We ran rigid-ion Morse (force field) on BaSr$_2$Sc$_2$O$_6$ (101) (I4/mmm, tetragonal) (4.0 Å film) and found that its surface energy is 0.79 J/m^2.
When VMo$_2$ (010) (Cmcm, orthorhombic) (13.0 Å film) is calculated with r2SCAN+SOC, the surface energy is 3.10 J/m^2.
When CaSc$_2$Pd$_2$ (100) (P4/mbm, tetragonal) (3.9 Å film) is calculated with r2SCAN+SOC (remark: doubtful: it includes the strain energy of another functional's geometry), the surface energy is 1.23 J/m^2.
When MoAl$_4$ (101) (I4/m, tetragonal) (12.4 Å film) is calculated with DFT (r2SCAN), the surface energy is 1.69 J/m^2.
When Co (0001) (P6/mmm, hexagonal) (6.4 Å film) is calculated with hybrid DFT (HSE06) (remark: doubtful: it includes the strain energy of another functional's geometry), the surface energy is 1.62 J/m^2. In experiments on Co (Fm-3m), the mean surface energy is 2.282 J/m² (high temperature, near melting point).
We ran PET-OMat-S (machine-learned potential) on the (101) surface of Nb5Mo4Al (P4/mmm) (9.5 Å film) and found that its surface energy is 2.66 J/m^2.
When Pt$_4$Pd$_4$Bi (100) (I4/mmm, tetragonal) (12.7 Å film) is calculated with rev-vdW-DF2 (remark: doubtful: it includes the strain energy of another functional's geometry), the surface energy is 1.98 J/m^2.
When ZnSe (101) (P4$_2$/mnm, tetragonal) (10.4 Å film) is calculated with DFT (PBEsol), the surface energy is 0.41 J/m^2. Measurements on ZnSe (F-43m) find a surface energy of 0.6 J/m² ((110) face, fracture energy, fracture experiments).
When MgCd$_2$SSe$_2$ (010) (Immm, orthorhombic) (11.0 Å film) is calculated with hybrid DFT (HSE06), the surface energy is 0.27 J/m^2.
When Ag$_2$HgGeS$_3$Se (010) (Cm, monoclinic) (7.9 Å film) is calculated with DFT (PBEsol), the surface energy is 0.32 J/m^2.
When the (11-20) surface of eta-Ti3N2 (R-3m) (8.9 Å film) is calculated with DFT (PBEsol), the surface energy is 2.88 J/m^2.
When La$_4$CoTe$_2$ (100) (I4/mmm, tetragonal) (4.8 Å film) is calculated with PET-OMat-S (machine-learned potential), the surface energy is 0.45 J/m^2.
When the (100) surface of Bi2O2Se (C2/c) (16.5 Å film) is calculated with WC (remark: doubtful: it includes the strain energy of another functional's geometry), the surface energy is 0.20 J/m^2.
We ran hybrid DFT (HSE06) on CdSnBi$_2$ (110) (I-42d, tetragonal) (4.7 Å film) (remark: doubtful: it includes the strain energy of another functional's geometry) and found that its surface energy is 0.28 J/m^2.
When Ni$_3$AgAl$_4$ (110) (P4/mmm, tetragonal) (6.1 Å film) is calculated with DFT (PBEsol), the surface energy is 1.59 J/m^2.
We ran GAM on the (110) surface of V8Co (I4/mmm) (12.3 Å film) (remark: doubtful: it includes the strain energy of another functional's geometry) and found that its surface energy is 3.27 J/m^2.
We ran DFT (PBEsol) on Ti$_2$Al (10-10) (P6$_3$/mmc, hexagonal) (7.8 Å film) and found that its surface energy is 2.42 J/m^2.
We ran r2SCAN+SOC on the (010) surface of Cd2ZnS2Te (Imm2) (8.4 Å film) (remark: doubtful: it includes the strain energy of another functional's geometry) and found that its surface energy is 0.39 J/m^2.
We ran hybrid DFT (HSE06) on the (101) surface of Y2Sc4Sn3O2 (I4/mmm) (8.5 Å film) (remark: doubtful: it includes the strain energy of another functional's geometry) and found that its surface energy is 1.15 J/m^2.
We ran DFT (r2SCAN) on PbTe$_2$ (010) (Pnnm, orthorhombic) (11.8 Å film) and found that its surface energy is 0.20 J/m^2.
We ran MEAM (force field) on Cr$_2$Mn (11-20) (P-3m1, trigonal) (9.8 Å film) and found that its surface energy is 2.12 J/m^2.
When InGa$_4$NAs$_4$ (010) (Cm, monoclinic) (3.9 Å film) is calculated with DFT (r2SCAN), the surface energy is 0.42 J/m^2.
When Co$_3$Zn (11-20) (P-6m2, hexagonal) (3.8 Å film) is calculated with PET-OMat-S (machine-learned potential), the surface energy is 2.02 J/m^2.
When LaPdCuSn$_2$ (010) (P2$_1$/m, monoclinic) (8.9 Å film) is calculated with DFT (r2SCAN), the surface energy is 1.05 J/m^2.